Computed values

## BaGaAlTe$_{4}$, film with its surfaces parallel to the (100) planes, about 8 Å thick (on the ordered crystal's own axes)
DFT-PBEsol results
calculated smallest direct gap: 1.631 eV

## HfZr2Zn3 (P4/mmm)
r2SCAN+SOC results
density of states within about 0.2 eV of the Fermi level: 0.219 states/eV per atom

## Ag$_{5}$Al$_{3}$, film with its surfaces parallel to the (100) planes, about 9 Å thick ({103} on the underlying tetragonal axes)
HSE12 results
work function: 4.30 eV

## W4Mo3 (C2/m), (110) surface, 4.3 Å film
HSEsol results
density of states within about 0.2 eV of the Fermi level: 0.726 states/eV per atom

## PbZr$_{3}$O$_{7}$ (P2$_{1}$/m, No. 11), point defect $\mathrm{P_{O}}$ (site 6 of 7), 1 in 28
TM results
net spin moment of the cell: 1 μB
largest spin moment on one atom: 0.281 μB

## K$_{2}$MgCl$_{2}$I$_{2}$ (I4/mmm, No. 139), point defect $\mathrm{Te_{Cl}}$, 1 in 10
DFT (LDA) results
net spin moment of the cell: 1 μB
largest spin moment on one atom: 0.600 μB

## rutile GeO$_{2}$
DFT (r2SCAN) results
calculated widest gap near the Fermi level: 2.514 eV
calculated gap between filled and empty levels: 2.514 eV
experimental value: band gap = 4.68 eV (rutile)

## Hf$_{2}$TaSi$_{2}$, film with its surfaces parallel to the (100) planes, about 14 Å thick (on the ordered crystal's own axes)
DFT-PBEsol results
work function: 4.04 eV

## ScMnFe$_{2}$C (P4/mmm, No. 123)
DFT-PBEsol results
remark: doubtful
net magnetic moment: 0.72 μB per atom

## Hf$_{4}$PtSe$_{6}$Te$_{4}$ (P3m1, No. 156)
DFT (LDA) results
density of states within about 0.4 eV of the Fermi level: 0.244 states/eV per atom

## ScIn$_{2}$N$_{3}$ (Immm, No. 71)
DFT-PBEsol results
shear modulus (Hill average): 105.2 GPa
Young's modulus (Hill average): 266.2 GPa
Poisson's ratio (Hill average): 0.265
longitudinal speed of sound in a polycrystal: 6.757 km/s
transverse speed of sound in a polycrystal: 3.820 km/s
elastic Debye temperature: 550.2 K

## (101) LaNi$_{4}$Ge$_{2}$ surface (I4/mcm, No. 140), 5.2 Å film
DFT-PBEsol results
density of states within about 0.2 eV of the Fermi level: 0.778 states/eV per atom

## BaSe$_{2}$O$_{5}$ (C2/c, No. 15), 2D form, 1 layer
TASK results
calculated smallest direct gap: 4.263 eV

## Ta$_{3}$IrRh$_{2}$ (P4/mmm, No. 123)
DFT-PBEsol results
lowest optical phonon at the zone centre (negative if imaginary): 71.43 cm⁻¹

## (010) Na$_{3}$Sr$_{2}$CaSb$_{2}$Bi surface (Amm2, No. 38), 7.0 Å film
DFT-PBEsol results
electron affinity: 2.68 eV

## Nb3C2 (R-3c), neutral Nb vacancy, 40-atom cell, C-rich
hybrid DFT (HSE06) results
remark: doubtful: it includes the strain energy of another functional's geometry
formation energy: 4.00 eV

## CuAsSe2 (Pna21)
PET-OMAD-S (machine-learned potential) results
remark: doubtful: it relaxed to a cell whose proportions differ from the given one's by over 8%
lowest optical phonon at the zone centre (negative if imaginary): 39.62 cm⁻¹

## Sc$_{5}$PBi$_{3}$As (Imm2, No. 44)
DFT (r2SCAN) results
formation energy: -1.12 eV per atom

## (11$\bar{2}$0) TiVMo$_{2}$N$_{4}$ surface (P$\bar{6}$m2, No. 187), 7.0 Å film
DFT (r2SCAN) results
surface energy: 2.81 J/m²

## Pt2S2SeTe (P2/m), neutral Pt-on-Te antisite, 24-atom cell, from the pure elements
mBEEF results
remark: doubtful: it includes the strain energy of another functional's geometry
formation energy: 0.89 eV

## (11$\bar{2}$0) Nb$_{4}$B$_{2}$SnS surface (P$\bar{6}$m2, No. 187), 4.9 Å film
PET-MAD-S 1.6 (machine-learned potential) results
surface energy: 2.47 J/m²

## (100) Zr$_{2}$PdAl$_{2}$ surface (P4/mbm, No. 127), 9.7 Å film
HSE12 results
work function: 3.39 eV

## (100) CaRuIrSi$_{2}$ surface (I$\bar{4}$m2, No. 119), 8.2 Å film
DFT-PBEsol results
surface energy: 2.15 J/m²

## Cu2CoCrO4 (C2/m), N substituting for O (next to 3 Co and 1 Cu), 1 in 16
DFT (r2SCAN) results
remark: doubtful
substitution energy: 3.23 eV